Calculated properties

r2SCAN meta-GGA run on tetragonal AlGa4Pd3Y2 in P-4m2, tetragonal finished: cell length a = 4.119 Å, c = 10.84 Å
HSE06 hybrid DFT run on trigonal SnPb2STe2(11-20) surface in P-3m1, trigonal, 4.4 Å film finished: electron affinity = 3.20 eV
r2SCAN+rVV10 run on orthorhombic AlMnF5 in Cmcm, orthorhombic, Li on the Mn site, 1 in 6 finished: net spin magnetization integrated over the cell = 24 μB, largest single-site spin moment (m_max) = 4.254 μB
r2SCAN+SOC run on tetragonal AlTa2 in I41/amd, tetragonal finished: density of states within about 0.4 eV of the Fermi energy = 0.492 states/eV per atom
PET-OMat-S (machine-learned potential) run on Fe7Ni2 in P-3m1 finished: compression modulus = 159 GPa
r2SCAN meta-GGA run on rhombohedral Al4Ir3(0001) surface in R-3m, rhombohedral, 6.7 Å film (remark: doubtful) finished: vacuum work function = 4.49 eV
DFT (PBEsol) run on orthorhombic Li3NaPo4Se4S4 in C222, orthorhombic finished: average bond length from Li to its 6 closest atoms = 2.843 Å
HSE06 hybrid DFT run on La2ScZrAs4 in P2/m, neutral Zr vacancy, 32-atom cell, from the pure elements (remark: doubtful: it includes the strain energy of another functional's geometry) finished: energy of formation = 4.94 eV
HISS run on orthorhombic In4PAs3(100) surface in Pmn21, orthorhombic, 4.3 Å film finished: ionization potential (IP) = 5.83 eV
DFT (PBEsol) run on orthorhombic ZnCd3STeSe2 in Amm2, orthorhombic finished: ρ = 5.495 g cm⁻³, average distance from each atom to its closest neighbor = 2.554 Å, cell length a = 4.216 Å, lattice constant b = 8.552 Å, c = 12.07 Å, average bond length from Te to its 4 closest atoms = 2.733 Å
HSE06 hybrid DFT run on Hg3Se2Te in Pmm2, Al substituting for Hg (site 4 of 4), 1 in 12 finished: calculated occupied-unoccupied gap = 0.000 eV
HSEsol run on tetragonal Cd2SeTe in I-42d, tetragonal finished: calculated VBM–CBM gap = 1.27 eV
rVV10 run on monoclinic Sn4MoS10 in C2/m, monoclinic, two-dimensional crystal, 2 layers finished: cleavage energy = 0.37 J m-2
HSE06 hybrid DFT run on Ni2ZrMg, film, in (010) orientation,, about 10 Å thick (on the ordered crystal's own axes), with Zn for the outermost Mg finished: vacuum work function = 3.77 eV
BEEF-vdW run on orthorhombic VZnO3 in Cmcm, orthorhombic finished: electron band mass = 1.60 m_0
TASK run on KBr2 in C2/m, (010) surface, 9.8 Å film finished: electron affinity = 3.70 eV
optB88-vdW run on monoclinic Ga2In4Sr3(010) surface in C2/m, monoclinic, 4.9 Å film finished: density of states within about 0.2 eV of the Fermi energy = 0.686 states/eV per atom
vdW-DF3-opt1 run on tetragonal Al4CuMo(101) surface in P4/mmm, tetragonal, 16.9 Å film finished: density of states within about 0.2 eV of the Fermi energy = 0.590 states/eV per atom
PET-OMat-S (machine-learned potential) run on V6CrOs4Ru in Imm2 finished: polycrystalline transverse sound velocity = 3.026 km s⁻¹, elastic Debye temperature θ_D = 423.0 K
r2SCAN meta-GGA run on orthorhombic PtIr5W2 in Amm2, orthorhombic, Rh on the Ir site (site 2 of 3), 1 in 20 finished: energy of substitution = -0.04 eV
r2SCAN meta-GGA run on trigonal AlTa2Zr3C2(11-20) surface in P3m1, trigonal, 4.7 Å film finished: vacuum work function = 3.51 eV
r2SCAN meta-GGA run on monoclinic W3Si5C8 in Pm, monoclinic finished: cell length a = 5.610 Å, lattice constant b = 3.080 Å, c = 10.52 Å
DFT (PBEsol) run on Ba2LaRhO6 in Fm-3m, S substituting for O, 1 in 18 finished: energy of substitution = 2.61 eV
r2SCAN meta-GGA run on monoclinic NiCoRu2Ge4(010) surface in Cm, monoclinic, 5.6 Å film finished: vacuum work function = 4.81 eV
HISS run on monoclinic InAgMg2Se4(010) surface in Cm, monoclinic, 4.3 Å film finished: calculated direct gap E_g,dir = 3.183 eV
rev-vdW-DF2 run on HfP2O6Cl2 in P-3m1 finished: formation energy = -2.45 eV atom⁻¹
r2SCAN meta-GGA run on tetragonal CoTa2 in I4/mcm, tetragonal, Si on the Co site, 1 in 8 finished: density of states within about 0.4 eV of the Fermi energy = 0.878 states/eV per atom
optB88-vdW run on tetragonal Al2NP in P-4m2, tetragonal, neutral P interstitial, 32-atom cell (remark: doubtful: the average over energy may be far from the value at the Fermi level itself, and can even change the other way) finished: density of states within about 0.4 eV of the Fermi energy = 0.108 states/eV per atom
HSE06 hybrid DFT run on monoclinic WTa4C5(100) surface in C2/m, monoclinic, 13.5 Å film (remark: doubtful: it includes the strain energy of another functional's geometry) finished: surface energy σ = 3.39 J m-2
PBEsol+DMFT run on rhombohedral Cu2AgCo2 in R-3m, rhombohedral, Li on the Ag site, 1 in 7 finished: maximum PM-phase persistent d-shell moment = 1.036 μB, maximum short-time (τ = 0) d-shell moment = 1.683 μB
HSE06 hybrid DFT run on tetragonal AlZn4Sr2Ge3 in P-4m2, tetragonal, neutral interstitial B atom, 30-atom cell finished: density of states within about 0.4 eV of the Fermi energy = 0.186 states/eV per atom
PET-OMat-S (machine-learned potential) run on orthorhombic MoScMgO4 in Imma, orthorhombic (remark: doubtful: it relaxed to a cell whose proportions differ from the given one's by over 8%) finished: compression modulus = 141 GPa